DFT results

crystal; space group; functional; modulus of rigidity (G) [GPa]; Young's modulus E [GPa]
PtGe₃O₈; P4̄2₁m, no. 113; r²SCAN; 122; 316
MnMo₂O₄; Fd3̄m, no. 227; r2SCAN+U; 38; 105
Ba4Fe3Ti(SO4)8; P-1; r2SCAN+U; 27; 66
Li₂Pd₂Al; I4/mmm, no. 139; PBEsol; 36; 86
stibioclaudetite (SbAsO3); P21/c; r2SCAN+rVV10; 19; 45
La2Os3Rh; P63/mmc; LDA; 30; 85
Ba₆Mo₅O₂₀(AsO₄); P1̄, no. 2; r²SCAN; 25; 66
BaPrAlTiO₆; P4mm, no. 99; r²SCAN; 122; 303
Mg₃B₂O₂; R3̄m, no. 166; r²SCAN; 118; 284
Mg₂CrWO₆; P1, no. 1; r2SCAN+U; 100; 257
BaGe₂; P4₃32, no. 212; PBEsol; 26; 66
MoPoO5; P-1; r²SCAN; 28; 72
Ni₃Rh₂Pt₄Ag₂; R3̄m, no. 166; r²SCAN; 75; 201
CsRb₃V₄F₁₂; Im3̄m, no. 229; r2SCAN+U; 41; 105
Mo2AuN; R-3m; r²SCAN; 64; 176
Ca₆Ni₁₆Si₇; R3m, no. 160; r²SCAN; 50; 133
Mo5N8; P2/m; r²SCAN; 188; 465
LiBiMg₇Sn₃O₁₆; P1, no. 1; r²SCAN; 69; 175
Ti₃Tc₂Ru; Cmmm, no. 65; r²SCAN; 89; 236
Ca4SbSe3; Immm; r2SCAN+rVV10; 30; 74
BiPd₂RhTe₂; Pnma, no. 62; PBEsol; 29; 80
ScInO₃; R3c, no. 161; r²SCAN; 76; 200
LiCa₃AlAs₂S₂; R3m, no. 160; r2SCAN+rVV10; 43; 104
GaTiF₇; Imma, no. 74; r²SCAN; 25; 60